Calculated properties

With PBEsol ΔSCF on r2SCAN+rVV10 geometries, we obtain for an N atom (bonded to 2 H and N, and to Ru of the surface; one of 2 alike) of intact adsorbed N2H4 on bare (110) face of RuAl (coverage 1.00 per nm²) (remark: not checked against measurements) a binding-energy shift ΔE$_{B}$ of the N 1s level from that of N bound to 2 H and one N in gaseous N$_{2}$H$_{4}$ after addition of the adsorbate-free surface's work function φ of -0.02 eV.

With optB88-vdW//rev-vdW-DF2, we obtain for the reaction Ti(N(CH3)2)Cl* → Ti(N(CH3)2)* + Cl* on Si-terminated C54-TiSi2(111) (remark: this method puts whole depositions too far uphill) an energy change of the surface reaction, each species adsorbed on its own of 0.70 eV.

Calculations on F on O's site in amorphous In-Ga-Zn oxide (In:Ga:Zn = 5:1:3) (at an O site originally bonded to Ga at 1.88 Å, In at 2.16 Å, In at 2.18 Å, In at 2.23 Å) with HSE06 (remark: a learned potential made the glass; not checked against measurements; one site in one model) yield a reaction energy ΔE for V_O (charge 0) + ½F$_{2}$ → filled site (charge +1) with E$_{F}$ at the conduction band minimum (negative if favourable) of -4.66 eV and a reaction energy ΔE for V_O (charge +2) + ½F$_{2}$ → filled site (charge +1) with E$_{F}$ at the conduction band minimum (negative if favourable) of -3.83 eV.

With r2SCAN, we obtain for a Cl-for-C substitution in 4H-CSi (on the hexagonal site of C, net spin 1 μB at charge +2 and 0 μB at charge +1) (remark: the spin is unsure; other motions may carry the capture; such barriers missed their lab check, and real ones can be far lower) a Marcus-theory energy barrier to electron capture, initial charge +2 of 0.18 eV.

With HSE06 on r2SCAN geometries, we obtain for an O atom (neighbours Ga at 1.92 Å (which has 4 O), Ga at 1.93 Å (6 O), In at 2.23 Å (4 O), In at 2.62 Å (7 O); 2.34 Å from the defect) at an O vacancy (charge 0; the missing O was bonded to 2 In and 1 Ga; nearest metals In at 1.5 Å, In at 1.8 Å, Ga at 1.9 Å, Ga at 3.5 Å and In at 3.6 Å) in amorphous oxide of In and Ga in the atomic ratio 2:1 (remark: such values missed their lab check; a learned potential made the glass) a ¹⁷O NMR quadrupolar coupling parameter C_Q of 3.93 MHz and an electric field gradient asymmetry parameter of 0.44.

With r2SCAN, we obtain for the O-site N dopant in amorphous InGaZnO (In/Ga/Zn = 10/1/1) (charge -1, as a nitride ion, with N bonded to Zn at 1.98 Å, In at 2.08 Å, In at 2.11 Å, In at 2.25 Å) (remark: a learned potential made the glass) a wavenumber of the highest harmonic normal mode of the defect in a frozen host of 633 1/cm and a QTAIM charge of that N atom of -1.50 e.

With r2SCAN+rVV10//rev-vdW-DF2, we obtain for CH$_{2}$OH(ads) on HfN(100) with Hf/N termination (remark: the same calculation in rev-vdW-DF2 missed its lab check; the program warned about an electronic state) a formation energy taking CH$_{4}$(g), H$_{2}$O(g) and H$_{2}$(g) as reference states of 0.29 eV.

With transition-state theory on ωB97M-V//r2SCAN+rVV10, we obtain for the reaction O-[C6H15Si]* + MoO2Cl2 → O-MoOCl2(O[C6H15Si])* at a full inhibitor layer of butyl(dimethylamino)dimethylsilane (bound by SiMe2(nBu)(NMe2) + H* → SiC6H15* + C2H7N; 2.1 per nm²) on amorphous SiO$_{2}$ film surface with an areal OH density of 4.1/nm² (1.45 nm² cell, gas at 10 Pa) (remark: not checked against measurements; one patch of a glass that a learned potential made; the slab has a lower form; with estimated vibrations) a log10 of the first-order rate constant for reaction of the adsorbed species, in s⁻¹, at 400 °C of -1.7.

With RPBE, we obtain for the iridium-rich antiphase boundary in CsCl-type IrAl lying on (1 0 0) with a phase shift of 1/2[1 $\bar{1}$ 1] (remark: not checked against measurements) an antiphase boundary energy at the chemical potential of elemental Al of 4.006 J m-2.

Calculations on substitutional Ti at the Al site in amorphous Al$_{2}$O$_{3}$ between two Mo(110) electrodes (2.6 Å from the electrode's outer plane at interface 1, at a site bonded to 4 O, 8.9×10¹³ per cm²) with r2SCAN (remark: one site in one model; another form of the defect shifts it differently; only its sign was checked against measurements) yield an electron barrier shift (positive for an increase in effective work function) of -0.12 eV.

With r2SCAN+rVV10, we obtain for ZrO$_{2}$ in the antipolar Pbca phase with Sn substituting on 3.12% of cation sites and uncompensated V_O on 1.56% of O sites (stress-free, one quasi-random Zr31SnO63 cell) (remark: not checked against measurements) a shortest lattice parameter of the pseudocubic cell of 5.021 Å, a median of the three pseudocubic lattice parameters of 5.096 Å and a longest pseudocubic lattice parameter of 5.268 Å.

With r2SCAN+rVV10, we obtain for the 6-cation-layer α-Al$_{2}$O$_{3}$(11$\bar{2}$0) slab (corundum, R$\bar{3}$c) in vacuum (indexed on a 4.8 × 4.8 × 13.0 Å cell, with 4 H2O taken up on each face per 36 Å² cell) (remark: not checked against measurements; some molecules are loosely bound and turn easily; sensitive to the arrangement of H) a ⟨q$_{Bader}$⟩ of cations in cation layer 1 (numbered from the higher-E$_{vac}$ side) of 2.52 e, a ⟨q$_{Bader}$⟩ of cations in cation layer 2 (numbered from the higher-E$_{vac}$ side) of 2.52 e, a ⟨q$_{Bader}$⟩ of cations in cation layer 3 (numbered from the higher-E$_{vac}$ side) of 2.52 e, a ⟨q$_{Bader}$⟩ of cations in cation layer 4 (numbered from the higher-E$_{vac}$ side) of 2.52 e, a ⟨q$_{Bader}$⟩ of cations in cation layer 5 (numbered from the higher-E$_{vac}$ side) of 2.52 e and a ⟨q$_{Bader}$⟩ of cations in cation layer 6 (numbered from the higher-E$_{vac}$ side) of 2.52 e.

With TASK on r2SCAN geometries, we obtain for InGaZnO4 (R3m) with H on 6.25% of the O sites (3.1×10²¹ cm⁻³) (crystal with Ga and Zn in separate layers, periodic array of neutral dopants, site beside 1 Ga and 3 Zn, at the undoped r2SCAN lattice, no spin-orbit coupling) (remark: not checked against measurements) a relative band velocity at E$_{F}$ (doped/undoped, with the dopant-array band-folding correction) of 0.79, a fraction of spectral weight remaining in the unfolded band at the Fermi surface (FS) of 73 %, a hydrogen admixture in the band at the Fermi energy of 1.1 % and a contribution of the replaced host atom to the band at the Fermi surface before doping of 2.4 %.

Calculations on a Zn atom (bonded to 4 O; 3.94 Å from the defect) at an O vacancy holding one H (charge -1; as H on metal; the missing O was bonded to 2 In and 2 Zn; nearest metals Ga at 1.6 Å, In at 1.6 Å, Zn at 2.1 Å, Ga at 3.2 Å and Zn at 3.4 Å) in a-InGaZnO (In:Ga:Zn = 3:1:1) with LAK on r2SCAN geometries (remark: such values missed their lab check; a learned potential made the glass; it may ionize in a larger cell; metals trap two of the electrons, and in HSE06 such forms are almost never as stable as charge +1; the sign means little, as η is near 1) yield a ⁶⁷Zn NMR quadrupolar coupling parameter C_Q of -12.7 MHz.

Calculations on a Si atom (bonded to 2 O at 1.63 to 1.64 Å and 2 N at 1.71 to 1.75 Å; 3.9 Å from the defect's centre; 1.9 Å into the amorphous Si4O5N2 from the interface) at interstitial H (charge -1; 1.9 Å into the Si from the interface) in a stack of Si$_{4}$O$_{5}$N$_{2}$-covered Si(001) with HSE06 ΔSCF (remark: atoms' shifts narrowly missed their lab check; one small model of the interface; the frozen core made Si's shifts 12% too large in test molecules; includes this model's interface dipole) yield a Si 2p binding energy minus its mean over interior atoms of the silicon without the defect of 2.56 eV.

Calculations on an As-for-O substitution in beta-Ga$_{2}$O$_{3}$ (No. 12) (on the O site with 3 Ga neighbours at a mean 1.91 Å, net spin 0 μB at charge +1 and 1 μB at charge 0, in a metastable form at charge +1) with HISS (remark: a lower electronic state was found; one charge is never the lowest (negative U); the host also self-traps holes; such values missed their lab check) yield a classical (Franck-Condon) emission energy for radiative hole capture at charge 0 of 1.60 eV.

Calculations on Cu on Ti's site in amorphous Ru50Ti50 (mean over sites) with RPBE on r2SCAN geometries (remark: not checked against measurements; a learned potential made the glass; only 1 site gave a value) yield a substitution energy with bulk Cu and bulk Ti as reference states of 0.97 eV.

With DLPNO-CCSD(T)/CBS//B3LYP-D4 plus ωB97M-V/SMD solvation, we obtain for the aqueous-phase reaction of F⁻ with SiH$_{3}$–OSiH$_{3}$ (HSQ cluster model) that breaks the Si–O bond (3 further explicit waters, etchant at 1 mol/L, associative path) (remark: this method missed its lab check) a ΔG of the reactant complex vs. separated reactants (25 °C) of 41.4 kJ/mol, a Gibbs free energy change for forming the intermediate adduct from the separated reactants at 25 °C of 26.7 kJ/mol and a ΔG$_{PC}$ relative to isolated reactants (T = 25 °C) of 45.8 kJ/mol.

Calculations on nitrogen interstitial at the coincident-site interface joining RuAl(110) to the Si-terminated 3C-SiC(111) face (most stable site, one solute atom per 1.64 nm², matched at 13:20 surface cells, rotated by 16.1°, SiC strained by 0.8% and -1.3%) with r2SCAN (remark: an idealized interface, with no sites tried inside the SiC) yield a closest N-Si separation at the solute atom of 1.69 Å, a closest N-Al separation at the solute atom of 1.79 Å, a closest N-Ru separation at the solute atom of 2.03 Å, a Bader partial charge of the N impurity atom of -1.88 e and a site volume of the N solute from Voronoi tessellation of 10.2 Å3.

Calculations on an isolated neutral N–N atom pair (lowest electronic state found, classical scattering by the repulsive part of the potential, by centre-of-mass energy) with scalar-relativistic CCSD(T) (remark: not checked against measurements; less sure, as one determinant describes the pair poorly) yield a σ$_{m}$ at 1000 eV of 0.235 Å² and a σ$_{m}$ at 3000 eV of 0.0776 Å².

With HSE06 on r2SCAN+rVV10 geometries, we obtain for polar orthorhombic (Pca21) Hf0.5Zr0.5O2 with Gd on 6.25% of the cation sites, Sc on 6.25% of the cation sites and compensating vacancies on 3.12% of the O sites (stress-free, one quasi-random Hf14Zr14Gd2Sc2O62 cell, uniform polarization reversal with the polar and spacer layers swapping roles) (remark: the polar phase is strongly distorted; 4f levels left out) a calculated E$_{gap}$ (at the transition state) of 5.38 eV.

With HSE06, we obtain for an O atom (bonded to 3 Al at 1.74 to 1.93 Å; 3.1 Å from the defect's centre; 1.2 Å into the amorphous Al2O3 from the interface at the N face (000-1) of Al0.25Ga0.75N) at an O vacancy with added 2 F (charge 0; 1.2 Å into the amorphous Al2O3 from the interface at the N face (000-1) of Al0.25Ga0.75N) in a stack of Al$_{2}$O$_{3}$ on (0001)-oriented Al$_{0.25}$Ga$_{0.75}$N (remark: one small model of the interface; the glass has partly ordered) a net charge on O from ground-state IAO population analysis of -0.89 e.

With r2SCAN, we obtain for Mn substituting for Ni at the Σ3 (112)[1-10] symmetric tilt grain boundary in CsCl-type NiAl (4.98 solute atoms per nm²) a d$_{min}$(Mn-Al) of 2.44 Å, a d$_{min}$(Mn-Ni) of 2.80 Å, a Mn solute Bader net charge of -0.92 e, a solute-induced expansion normal to the boundary (relative to the clean boundary) of 0.12 Å and a magnetic moment at the Mn solute site of 2.99 Bohr magnetons.

With HSE06 on r2SCAN geometries, we obtain for an O atom (bonded to 2 In and 2 Zn; 2.99 Å from the defect) at interstitial H (charge -1; as a hydroxyl; nearest metals Zn at 2.0 Å, In at 2.4 Å, In at 2.7 Å, In at 2.7 Å and In at 3.0 Å) in amorphous In-Zn oxide (In:Zn = 1:1) (remark: such values missed their lab check; a learned potential made the glass; metals trap two of the electrons, and in HSE06 such forms are almost never as stable as charge +1) a ¹⁷O NMR quadrupolar coupling parameter C_Q of -2.21 MHz.

Calculations on the reaction Sn* + Htfac(g) → Sn(tfac)* + H* (on O) (tfac = trifluoroacetylacetonate) at a top Sn atom (originally bonded to 5 O) on bare rutile SnO2(110) (1.29 nm² cell) with rev-vdW-DF2//r2SCAN+rVV10 (remark: not checked against measurements; sensitive to the slab's thickness) yield a reaction energy of the ligand uptake step of -2.48 eV.

With r2SCAN+rVV10, we obtain for the reaction SiH2Cl2(g) → SiHCl2* + H* (dissociative adsorption) at the two atoms of one dimer (bare Si and bare Si) on clean Si(001)-2×1, with one Sb atom in the nearest like top site that isn't bonded to the site (2.36 nm² cell) a ΔZPE‡ (transition state minus adsorbed state) of -0.02 eV, a zero-point energy correction to the transition-state energy relative to the separated reactants of -0.01 eV, a change in zero-point energy on adsorption, before reaction of 0.01 eV and a ΔE$_{ZPE}$ of the product state, referenced to the separated reactants of 0.02 eV.

Calculations on the gas-phase reaction ZrEtCl3 → ZrEtCl2 + Cl with ωB97M-V//PBE0-D3(BJ) (remark: not checked against measurements) yield a bond dissociation enthalpy at 298 K of 492.1 kJ/mol, a ΔG (298 K, 1 bar) of 454 kJ/mol, a ΔG (500 K, 1 bar) of 427 kJ/mol and a ΔG (700 K, 1 bar) of 400 kJ/mol.

Calculations on gaseous ZrOBr2 (name: dibromooxozirconium) with binary-encounter-Bethe (BEB) theory on Hartree-Fock orbitals with an ωB97M-V threshold (remark: not checked against measurements; Hartree-Fock's electronic state may differ from DFT's) yield an electron-impact ionisation rate coefficient for Maxwellian electrons at kT = 2 eV of 2.7e-16 m³/s, an electron-impact ionisation rate coefficient for Maxwellian electrons at kT = 3 eV of 2.6e-15 m³/s, an electron-impact ionisation rate coefficient for Maxwellian electrons at kT = 5 eV of 1.8e-14 m³/s and an electron-impact ionisation rate coefficient for Maxwellian electrons at kT = 10 eV of 9.4e-14 m³/s.

With PBEsol, we obtain for the fcc Rh(111) / C2/m CuAl(010) junction (listed from the bottom up, matched at 11:1 surface cells, strained by up to 2.4%, each crystal's close-packed rows turned from the last one's by 5°) (remark: the same calculation in r2SCAN missed its lab check; an idealized interface; a lower structure may exist) a W$_{ad}$ (CuAl on Rh) of 4.37 J m-2.

Calculations on H interstitial near the amorphous HfO$_{2}$/amorphous SiO$_{2}$ interface (0.7 Å into the amorphous SiO2 from interface 2, bonded to 1 O at charge +1, bonded to 1 Hf at charge -1) with HSE06 (remark: one site in one model; a metastable level; the H stays a proton, with its electrons on the stack's own atoms; its depth differs with its charge; this method missed its lab check) yield a Fermi level above the amorphous HfO$_{2}$ VBM at which charge states +1 and 0 have equal formation energy of 5.25 eV, a separation between the amorphous HfO$_{2}$ conduction-band edge and the +1/0 trap level, E$_{C}$ − E$_{t}$ of 0.30 eV, a Fermi level above the amorphous SiO$_{2}$ VBM at which charge states +1 and 0 have equal formation energy of 5.72 eV, a separation between the amorphous SiO$_{2}$ conduction-band edge and the +1/0 trap level, E$_{C}$ − E$_{t}$ of 1.75 eV, a Fermi level above the amorphous HfO$_{2}$ VBM at which charge states 0 and -1 have equal formation energy of 2.33 eV and a separation between the amorphous HfO$_{2}$ conduction-band edge and the 0/-1 trap level, E$_{C}$ − E$_{t}$ of 3.23 eV.

Calculations on Ti-N cleavage by F⁻(aq) in Ti(OH)$_{3}$-NH$_{2}$ (oxidized Ti nitride surface, cluster model) (3 further explicit waters, etchant at 1 mol/L, a path on which the metal first binds the new group) with PBE0-D3(BJ)/SMD//B3LYP-D4 (remark: this method missed its lab check; the metal has fewer neighbors than in many solids, so may react far more easily than its film; the metal may hold too few waters; ωB97M-V's barriers on metals are below measured ones) yield a Δ‡G at 25 °C (greatest increase from the reactants or any preceding local minimum) of 25.5 kJ/mol and a log10(k$_{Eyring}$/s⁻¹) per bond at 25 °C with 1 mol/L etchant of 8.3.

With harmonic transition-state theory on optB88-vdW//rev-vdW-DF2, we obtain for the elementary step CHCC* + O* → CCC* + OH* on Mo(111) (remark: the same calculation in rev-vdW-DF2 missed its lab check on barriers) a log10 of the forward rate constant in s⁻¹ at 200 °C, per site at unit coverages of -2.5, a log10 of the forward rate constant in s⁻¹ at 300 °C, per site at unit coverages of 0.2, a log10 of the forward rate constant in s⁻¹ at 400 °C, per site at unit coverages of 2.2 and a log10 of the reverse rate coefficient in s⁻¹ per surface site at 300 °C, for unit coverages of the reacting species of 10.2.